MgLa3Al2 in P4/mmm by DFT-PBEsol => lowest Γ-point phonon frequency excluding acoustic modes (imaginary reported as negative) 65.55 cm⁻¹